Simulation summary

Task: estimate the transition-state theory on optB88-vdW//r²SCAN+rVV10 result for the reaction O-H* + HfCp(NMe2)3 → O-Hf(C5H5)(NMe2)2* + HNMe2 (HfCp(NMe2)3 = (cyclopentadienyl)tris(dimethylamido)hafnium) at a full inhibitor layer of methanesulfonic acid (bound by MeSO3H + OH* → CH3SO3* + H2O; 4.2 per nm²) on amorphous HfO2 with 6.7 OH per nm² (1.19 nm² cell, gas at 10 Pa) (remark: not checked against measurements; a higher saddle may lie on the way; an unconfirmed saddle; one patch of a glass that a learned potential made; with estimated vibrations).
Answer: log10 of the rate constant of the reaction from the adsorbed state in s⁻¹ (250 °C) -18.6

Q: What does transition-state theory on optB88-vdW//r²SCAN+rVV10 give for the reaction O-[C3H9Si]* + MoOF4 → O-MoOF3* + [C3H9Si]F at a full inhibitor layer of (dimethylamino)trimethylsilane (bound by SiMe3(NMe2) + H* → SiC3H9* + C2H7N; 2.7 per nm²) on non-crystalline Al2O3 with 7.2 surface OH groups per square nanometer (at a gas pressure of 10 Pa, in a 1.11 nm² simulation cell) (remark: not checked against measurements; an unconfirmed saddle; one patch of a glass that a learned potential made; the slab has a lower form; with estimated vibrations)?
A: The log10 of the rate constant of the reaction from the adsorbed state in s⁻¹ (400 °C) is 4.3.

Q: What does transition-state theory on optB88-vdW//r²SCAN+rVV10 give for the reaction toluidine → C7H8N* + H* (by N-H scission, opening one of the surface's Si-O bonds; toluidine = p-toluidine) on non-crystalline SiO2 with 4.1 surface OH groups per square nanometer (at a gas pressure of 10 Pa, in a 1.45 nm² simulation cell) (remark: r2SCAN+rVV10 missed its lab check on sticking probabilities; one patch of a glass that a learned potential made; the slab has a lower form; with estimated vibrations)?
A: The log10 of the rate constant of the reaction from the adsorbed state in s⁻¹ (250 °C) is -1.6.

Q: What does transition-state theory on rev-vdW-DF2//r²SCAN+rVV10 give for the reaction [CH3S]* + Hf(NMe2)4 → NMe2* + [CH3S]Hf(NMe2)3 (Hf(NMe2)4 = tetrakis(dimethylamido)hafnium) at a full inhibitor layer of methanethiol (bound by MeSH → CH3S* + ½ H2; 8.1 per nm²) on clean W(110) surface (at a gas pressure of 10 Pa, in a 1.48 nm² simulation cell) (remark: not checked against measurements; from a constrained structure, not a true saddle; with estimated vibrations)?
A: The log10 of the rate constant of the reaction from the adsorbed state in s⁻¹ (250 °C) is -42.2.

Task: estimate the transition-state theory on ωB97M-V//r²SCAN+rVV10 result for the reaction N-H* + HfCp(NMe2)3 → N-Hf(C5H5)(NMe2)2* + HNMe2 (HfCp(NMe2)3 = (cyclopentadienyl)tris(dimethylamido)hafnium) at a full inhibitor layer of butyltrihydroxysilane (bound by Si(nBu)(OH)3 + NH2* → SiC4H11O3* + NH3; 3.4 per nm²) on amorphous Si3N4 with 4.3 NH2 and 4.3 NH per nm² (1.16 nm² cell, gas at 10 Pa) (remark: not checked against measurements; from a constrained structure, not a true saddle; its edge-sharing tetrahedra may be unusually reactive; one patch of a glass that a learned potential made; the slab has a lower form; with estimated vibrations).
Answer: log10 of the rate constant of the reaction from the adsorbed state in s⁻¹ (250 °C) -54.1

Task: estimate the transition-state theory on optB88-vdW//r²SCAN+rVV10 result for the reaction [C6H17N2Si]* + Ru(chd)(CO)3 → [C6H17N2Si]Ru(chd)(CO)2* + CO (Ru(chd)(CO)3 = tricarbonyl(1,3-cyclohexadiene)ruthenium) at a full inhibitor layer of bis(dimethylamino)dimethylsilane (bound by SiMe2(NMe2)2 → SiC6H17N2* + ½ H2; 1.9 per nm²) on clean Ru(0001) surface (at a gas pressure of 10 Pa, in a 1.57 nm² simulation cell) (remark: not checked against measurements; a spectator ligand has slipped on or left its metal; from a constrained structure, not a true saddle; the true top may be higher; with estimated vibrations).
Answer: log10 of the rate constant of the reaction from the adsorbed state in s⁻¹ (250 °C) -7.2